DFT results

Formula & Space group & Functional & Remark & E_form [eV atom⁻¹] \\
\hline
Ti4MoGa & P4/mcc, #124 & DFT (LDA) & doubtful: it includes the strain energy of another functional's geometry & -0.06 \\
Mn7In2O6 & C2/m, #12 & DFT (r2SCAN) & - & -1.39 \\